{"compound": "monoclinic Sc2Pd3Au2", "space_group": "C2/m", "method": "r²SCAN", "Drude plasma frequency [eV]": 3.67, "RMS Fermi velocity [×10⁵ m/s]": 4.67, "electrical resistivity times electron MFP [×10⁻¹⁶ Ω m²]": 18.4, "min. plasma freq. [eV]": 3.15, "largest principal value of ω_p [eV]": 4.14, "resistivity × MFP along the best axis [×10⁻¹⁶ Ω m²]": 14.3}
{"compound": "orthorhombic Y2Al2Sn", "space_group": "Cmmm", "method": "r²SCAN", "Drude plasma frequency [eV]": 3.93, "RMS Fermi velocity [×10⁵ m/s]": 6.27, "electrical resistivity times electron MFP [×10⁻¹⁶ Ω m²]": 21.4, "min. plasma freq. [eV]": 2.90, "largest principal value of ω_p [eV]": 4.49, "resistivity × MFP along the best axis [×10⁻¹⁶ Ω m²]": 16.7}
{"compound": "monoclinic Mg5Rh", "space_group": "C2/m", "method": "r²SCAN", "Drude plasma frequency [eV]": 5.13, "RMS Fermi velocity [×10⁵ m/s]": 7.87, "electrical resistivity times electron MFP [×10⁻¹⁶ Ω m²]": 15.5, "min. plasma freq. [eV]": 4.31, "largest principal value of ω_p [eV]": 6.06, "resistivity × MFP along the best axis [×10⁻¹⁶ Ω m²]": 11.7}
{"compound": "HfNbSb", "space_group": "Pmmn", "method": "r²SCAN", "Drude plasma frequency [eV]": 2.54, "RMS Fermi velocity [×10⁵ m/s]": 3.68, "electrical resistivity times electron MFP [×10⁻¹⁶ Ω m²]": 30.7, "min. plasma freq. [eV]": 2.02, "largest principal value of ω_p [eV]": 2.85, "resistivity × MFP along the best axis [×10⁻¹⁶ Ω m²]": 24.7}
{"compound": "orthorhombic CaIrGa", "space_group": "Imma", "method": "r²SCAN", "Drude plasma frequency [eV]": 5.04, "RMS Fermi velocity [×10⁵ m/s]": 6.41, "electrical resistivity times electron MFP [×10⁻¹⁶ Ω m²]": 13.4, "min. plasma freq. [eV]": 3.70, "largest principal value of ω_p [eV]": 5.91, "resistivity × MFP along the best axis [×10⁻¹⁶ Ω m²]": 10.3}
{"compound": "tetragonal ScNi2Cu", "space_group": "I4/mmm", "method": "r²SCAN", "Drude plasma frequency [eV]": 4.44, "RMS Fermi velocity [×10⁵ m/s]": 5.50, "electrical resistivity times electron MFP [×10⁻¹⁶ Ω m²]": 14.4, "min. plasma freq. [eV]": 3.97, "largest principal value of ω_p [eV]": 5.27, "resistivity × MFP along the best axis [×10⁻¹⁶ Ω m²]": 10.1}
{"compound": "ScRh2B3", "space_group": "Cmcm", "method": "r²SCAN", "Drude plasma frequency [eV]": 3.56, "RMS Fermi velocity [×10⁵ m/s]": 4.46, "electrical resistivity times electron MFP [×10⁻¹⁶ Ω m²]": 18.3, "min. plasma freq. [eV]": 1.74, "largest principal value of ω_p [eV]": 5.14, "resistivity × MFP along the best axis [×10⁻¹⁶ Ω m²]": 9.43}
{"compound": "hexagonal ScRhZn", "space_group": "P-62m", "method": "r²SCAN", "Drude plasma frequency [eV]": 2.99, "RMS Fermi velocity [×10⁵ m/s]": 2.78, "electrical resistivity times electron MFP [×10⁻¹⁶ Ω m²]": 17.0, "min. plasma freq. [eV]": 2.86, "largest principal value of ω_p [eV]": 3.22, "resistivity × MFP along the best axis [×10⁻¹⁶ Ω m²]": 15.0}